Q: What does r2SCAN+rVV10 give for monoclinic C5H9Cl5MoNO2 [P2_1]?
A: The E_f is -0.61 eV atom⁻¹.

Task: estimate the r2SCAN result for tetragonal GaAgGeO4 [I-4].
Answer: CBM effective mass 0.35 m_e

Q: What does r2SCAN give for cubic Cr2AlS4 [Fd-3m]?
A: The avg. Bader charge (Al) is 2.31 e, the avg. Bader charge (Cr) is 1.36 e and the avg. Bader charge (S) is -1.26 e.

Q: What does r2SCAN give for tetragonal Hf2Ce2O5Se2 [I4/mmm]?
A: The cell volume per atom is 18.3 A^3/atom.